{"compound": "F/Si(100)-(2×1) with F-Si-Si-F dimers", "system": "etch step CF3(g) → CF3 (on the site's neighbour Si), with none of the surface's bonds parted (the first reaction of CF3• near the Si-Si back bond of (*Si)2(*SiF)SiF), computational cell spanning 1.18 nm² in the surface plane", "method": "r2SCAN+rVV10", "remark": "so low a frequency is only rough", "lower limit of the transition-state imaginary vibrational frequency [1/cm]": 124}